DFT results

LiCa2Si3 (Pnnm, No. 58), (0 1 0) facet, Li termination above Ca | r²SCAN | surface energy 0.50 J m⁻²
LaAsS (Pnma, No. 62), (1 0 0) facet, S termination above La | r²SCAN | surface energy 0.53 J m⁻²